DFT results

We ran r²SCAN on Mg2Pt3Al (space group P-3m1) and found that its width of the energy range where the principal components of Re ε differ in sign is 0.00 eV and its average imaginary part of the interband relative permittivity (800–2500 nm) is 13.